| formula | functional | result |
|---|---|---|
| indium dopant replacing silicon at site 1 of atomic plane 5 (coordinated by 4 Si) at the interface between silicon and amorphous Ti0.50Si0.50, sample 2 | r2SCAN (VASP, relaxed) | E_seg relative to the bulk -0.493 eV; Φ_Bn shift 0.718 eV; volume change on adding the dopant 7.32 Å^3 |
| Sn dopant occupying Si site 4 in plane 2 of an amorphous Ti0.50Si0.50 contact to Si (2 Ti and 4 Si nearest neighbors, sample 9) | r2SCAN (VASP, relaxed) | E_seg relative to the bulk -0.595 eV; Φ_Bn shift 0.130 eV; volume change on adding the dopant 7.26 Å^3 |
| Se_Si in the film at the a-Ti0.50Si0.50/Si interface (sample 6, site 4, neighbors: 6 Ti, 1 Si) | r2SCAN (VASP, unrelaxed) | E_seg relative to the bulk -2.98 eV; Φ_Bn shift -0.100 eV |
| arsenic dopant replacing silicon at site 4 of atomic plane 4 (coordinated by 4 Si) at the interface between silicon and amorphous Ti0.50Si0.50, sample 9 | r2SCAN (VASP, relaxed, k points: 4) | E_seg relative to the bulk -0.0864 eV; Φ_Bn shift -0.263 eV; volume change on adding the dopant 5.23 Å^3 |
| P dopant occupying Si site 1 in plane 1 of an amorphous Pt0.50Si0.50 contact to Si (2 Pt and 2 Si nearest neighbors, sample 3) | r2SCAN (VASP, unrelaxed) | E_seg relative to the bulk -0.805 eV; Φ_Bn shift -0.0668 eV |
| C_Si at the a-Ti0.50Si0.50/Si contact (plane 4, site 1, 4 Si neighbours, wide sample 5) | HSE06 + SOC | E_seg relative to the bulk -0.328 eV; Φ_Bn shift 0.0159 eV |
| boron dopant replacing silicon at site 1 of atomic plane 5 (coordinated by 4 Si) at the interface between silicon and amorphous Ti0.50Si0.50, sample 1 | HSE06 (our DFT code, unrelaxed) | E_seg relative to the bulk -0.705 eV; Φ_Bn shift 1.08 eV |
| Ga_Si in the film at the a-Ti0.50Si0.50/Si interface (sample 15, site 10, neighbors: 6 Ti, 2 Si) | HSE06 + SOC | E_seg relative to the bulk -0.76 eV; Φ_Bn shift -0.081 eV |
| sample 5 of Si0.5Ge0.5 contacted by amorphous Ti0.50(Si,Ge)0.50 with the Si atom at site 1 of plane 1 (adjacent to 2 Ge and 2 Si) replaced by Ga | PET-MAD (a learned potential, unrelaxed) | E_seg relative to the bulk -0.0467 eV |
| amorphous Ti0.50Ge0.50 contact to Ge with As substituted for Ge at film site 12 (neighbours: 7 Ti, sample 2) | PET-MAD (a learned potential, unrelaxed) | E_seg relative to the bulk -1.25 eV |
| S_Si at the a-Ti0.50Si0.50/Si contact (plane 4, site 6, 4 Si neighbours, wide sample 8) | HSE06 (VASP, unrelaxed) | E_seg relative to the bulk -0.745 eV; Φ_Bn shift -0.538 eV |
| Sb_Si in the film at the a-Ti0.50Si0.50/Si interface (sample 11, site 1, neighbors: 6 Ti, 2 Si) | PET-MAD (a learned potential, unrelaxed) | E_seg relative to the bulk 0.349 eV |
| sample 3 of Si0.5Ge0.5 contacted by amorphous Ti0.62(Si,Ge)0.38 with the Si atom at site 1 of plane 2 (adjacent to 1 Ge and 3 Si) replaced by As | PET-MAD (a learned potential, unrelaxed) | E_seg relative to the bulk -0.512 eV |
| P for Si in plane 5 (site 2, with 4 Si as neighbours) at a contact of amorphous Ti0.33Si0.67 on Si, sample 1 | PET-MAD (a learned potential, unrelaxed) | E_seg relative to the bulk 0.0252 eV |
| sample 4 of Si0.5Ge0.5 contacted by amorphous Ti0.33(Si,Ge)0.67 with the Si atom at site 1 of plane 4 (adjacent to 1 Ge and 3 Si) replaced by Sb | PET-MAD (a learned potential, unrelaxed) | E_seg relative to the bulk -0.0116 eV |
| boron dopant replacing silicon at site 1 of atomic plane 3 (coordinated by 4 Si) at the interface between silicon and amorphous Ni0.50Si0.50, sample 1 | PET-MAD (a learned potential, unrelaxed) | E_seg relative to the bulk -0.0828 eV |